Calculated properties

DFT-HSE06 predicts that In₄HfO₈ (space group C2/m) has an E_f of -2.0 eV/atom.
DFT-PBEsol gives CsK3S2 (space group P-4m2) a static relative permittivity of 7.
MACE-MPA-0 (machine-learned potential) gives fluorite-type NiSi₂ (+3% uniaxial strain along [110]) (remark: without LO-TO splitting) a highest-frequency Γ mode without LO–TO splitting of 282 1/cm.
rSCAN gives A15 Nb₃Ga a density of states N(E) averaged over approximately EF ± 0.2 eV of 1.431 states/eV per atom.
DFT-PBEsol predicts that RhNiZn₂ (space group P4/mmm) has a lowest ω_opt(Γ) (< 0 if imaginary) of 82.76 1/cm, a phonon-limited in-plane resistivity ρab at room temperature of 4.117 micro-ohm cm, a phonon-limited resistivity along the c axis at room temperature of 4.501 micro-ohm cm, an electron-phonon coupling parameter of 0.088 and an electronic mean free path ℓ at room temperature of 33.87 nm.
DFT-HSE06 predicts that Mg2RhAlIn2 (space group C2/m) has a cell volume per atom of 20 Å³ per atom.
DFT-HSE06 predicts that Ti₂TaZrN₄ (space group I4/mmm) (on the lattice of Ti2TaNbN4) has a density of states N(E) averaged over approximately EF ± 0.2 eV of 0.336 states/eV per atom.
HSE12s gives ScGe₂ (space group Cmcm) (+2% biaxial strain in the (001) plane, other dimensions held) a lowest ω_opt(Γ) (< 0 if imaginary) of 80.69 1/cm.
r2SCAN+D4 predicts that wurtzite ZnO (+2.4% biaxial strain in the (10-10) plane) has a strain energy per atom of 8.225 meV per atom and an avg. in-plane stress (+ = tension) of 4.833 GPa.
PET-OMAD-S (machine-learned potential) predicts that VPd7 (space group I4/mmm) (+2% uniaxial strain along [110], other dimensions held) (remark: without LO-TO splitting) has a highest-frequency Γ mode without LO–TO splitting of 230 1/cm.
DFT-PBEsol gives CsLiMgTe₂ (space group C2/m) an E_f of -1.0 eV/atom.
BEEF-vdW gives NbRh₂Hg (space group I4/mmm) (+1% biaxial strain in the (001) plane) a density of states N(E) averaged over approximately EF ± 0.2 eV of 0.470 states/eV per atom, an average Fermi velocity of 4.882 10⁵ m/s, a strain energy per atom of 1.579 meV per atom and an avg. in-plane stress (+ = tension) of 1.730 GPa.
DFT-r2SCAN gives MgNaAgSnS₄ (space group I4̄) (+2.4% uniaxial strain along [001], other dimensions held) a lowest ω_opt(Γ) (< 0 if imaginary) of 51.96 1/cm, an orientationally averaged electronic relative permittivity εr,∞ of 4.724 and a polarization-averaged long-wavelength refractive index of 2.174.
PET-OMAD-S+D3(BJ) (machine-learned potential) gives ordered BaS₀.₅Se₀.₅ (space group R3̄m) (-2.4% uniaxial strain along [0001], other dimensions held) a strain energy per atom of 3.783 meV per atom and a uniaxial stress σ (positive in tension) of -1.573 GPa.
DFT (LDA) gives hcp Al (-0.8% uniaxial strain along [0001]) a lowest ω_opt(Γ) (< 0 if imaginary) of 150.3 1/cm.
DFT (LDA) gives ordered CuAlS₁.₅Te₀.₅ (space group C2) a bulk modulus K of 86 GPa.
DFT-HSE06 predicts that Y₃NiZn₂Al₃ (space group P6̄2m) has a density of states N(E) averaged over approximately EF ± 0.2 eV of 0.460 states/eV per atom.
DFT-HSE06 predicts that InB₃Sb₂As₂ (space group Amm2) (-3% biaxial strain in the (001) plane) has a calculated band gap Eg of 0.0 eV.
bond-order (force field) predicts that Cd3Se2Te (space group P3m1) (remark: without LO-TO splitting) has a highest-frequency Γ mode without LO–TO splitting of 219 1/cm.
DFT-r2SCAN predicts that In₆ZnGeN₈ (space group P4̄2m) (remark: without LO-TO splitting) has a highest-frequency Γ mode without LO–TO splitting of 672 1/cm.
MACE-MPA-0 (machine-learned potential) predicts that Zr₄NiSn (space group I422) has a cell volume per atom of 21 Å³ per atom.
DFT-HSE06 gives AlBP₂ (space group P4̄m2) (-1% biaxial strain in the (001) plane) a calculated band gap Eg of 1.3 eV.
PET-OMAD-S (machine-learned potential) gives CsSrAs (space group P4/nmm) a cell volume per atom of 40 Å³ per atom.
DFT-PBEsol gives RuIn2 (space group Fddd) (at 3 GPa) (remark: without LO-TO splitting) a highest-frequency Γ mode without LO–TO splitting of 234 1/cm.